Calculated properties

crystal	symmetry	observed	theory	remark	result
SiO2(001) (P41212) on an AlF3(01-12) (R-3c) substrate	-	-	r²SCAN+rVV10 with HSE06 band edges	-	VBO (SiO2 − AlF3) 2.02 eV; CBO (SiO2 − AlF3) -1.17 eV
In(001) (I4/mmm) grown on Ta3Al2C(100) (P4132)	-	-	r²SCAN+rVV10	-	ideal work of separation 2.48 J/m^2; minimum distance across the interface d_min 2.35 angstrom; contact potential across the interface -0.0656 eV
SrTiO3(100) (Pm-3m) on a BiOI(001) (P4/nmm) substrate	-	-	r²SCAN+rVV10 with HSE06 band edges	-	VBO (SrTiO3 − BiOI) 0.569 eV; CBO (SrTiO3 − BiOI) 1.89 eV
junction between In0.0625Al0.9375N and Al0.0625Ga0.9375N, strained to GaN (0001)	-	-	HSE06+SOC	-	CBO (Al0.0625Ga0.9375N − In0.0625Al0.9375N) -0.899 eV; calculated band gap of In0.0625Al0.9375N 4.72 eV; calculated band gap of Al0.0625Ga0.9375N 3.35 eV
Cu2ZnGeSe4(101) (I-42m) on a Li2O(111) (Fm-3m) substrate	-	-	r²SCAN+rVV10 with HSE06 band edges	-	VBO (Cu2ZnGeSe4 − Li2O) 0.684 eV; CBO (Cu2ZnGeSe4 − Li2O) -5.19 eV
TiIr3(110) (Pm-3m) grown on RuO2(100) (P42/mnm)	-	-	r²SCAN+rVV10	-	ideal work of separation 3.03 J/m^2; minimum distance across the interface d_min 1.87 angstrom; contact potential across the interface -1.44 eV
CuInSe2(101) (I-42d) on an InGaO3(0001) (P63/mmc) substrate	-	-	r²SCAN+rVV10 with HSE06 band edges	-	VBO (CuInSe2 − InGaO3) 2.69 eV; CBO (CuInSe2 − InGaO3) 0.133 eV
Sc6SiSe5	C2/m	-	DFT (r2SCAN)	-	mass density 4.67 g/cm3; energy relative to competing phases -7 meV atom⁻¹; cohesion energy 5.16 eV atom⁻¹; electronic DOS g(E_F) 0.50 per eV per atom
V2AlC(0001) (P63/mmc) grown on NbGe2(0001) (P6222)	-	-	r²SCAN+rVV10	-	ideal work of separation 5.43 J/m^2; minimum distance across the interface d_min 2.60 angstrom; contact potential across the interface 0.623 eV
La2O3(110) (Ia-3) on a GaN(110) (F-43m) substrate	-	the interface of GaN with La2O3: valence band offset 0.63 eV (GaN's edge is the higher, film, MBE La2O3, XPS), conduction band offset 0.9 eV (La2O3's edge is the higher, MBE film, XPS)	r²SCAN+rVV10 with HSE06 band edges	-	VBO (La2O3 − GaN) -0.822 eV; CBO (La2O3 − GaN) 1.08 eV
TiSi(210) (Pnma) grown on ZnO(10-10) (P63mc)	-	-	r²SCAN+rVV10	this method failed a lab check: work of separation	ideal work of separation 1.85 J/m^2
SrHBr(001) (P4/nmm) grown on CdSe(10-10) (P63mc)	-	-	r²SCAN+rVV10	-	ideal work of separation 0.273 J/m^2; minimum distance across the interface d_min 3.42 angstrom; interface dipole -0.0155 eV